Computed values

| crystal | space group | theory | remark | energy of mixing from ZrTiGe and ZrNbGe in the P4/nmm structure [meV/atom] |
|---|---|---|---|---|
| zirconium titanium niobium germanide (Zr₄TiNb₃Ge₄) | I-42m, No. 121 | r²SCAN+SOC | doubtful | -1.766 |